Calculated properties

Formula, Space group, System, Functional, Remark, Surface energy [J/m2]
cubic TiSi15C16, I-43m, (211)-oriented surface, DFT (r2SCAN), may be polar, 3.61
tetragonal La2SbN, P4/nmm, (001)-oriented surface, r²SCAN+rVV10, -, 0.48
orthorhombic Ta4ReN3, Amm2, (001)-oriented surface, DFT (r2SCAN), -, 2.72
monoclinic Sc4V7C9, Cm, (51-2)-oriented surface, DFT (r2SCAN), -, 1.42